DFT-r2SCAN run on IGZO (InGaZnO4) [P2/m], substitutional silicon on the gallium site adjacent to substitutional lithium on the zinc site, Ga and Zn ordered in rows, charge 0, C1 symmetry, local vibrational mode: the 4th highest of 4 (remark: its lab check passed, but had no case like this) finished: isotope shift of the harmonic wavenumber (³⁰Si in place of ²⁸Si at the defect's Si) = -7.4 cm-1
DFT-r2SCAN run on c-silicon, hydrogen interstitial defect adjacent to a carbon interstitial defect, charge +1, Cs symmetry, local vibrational mode: the 2nd highest of 7, a bend or wag of H across its bond to C finished: isotope shift of the harmonic wavenumber (¹³C in place of ¹²C at the defect's C) = -2.3 cm-1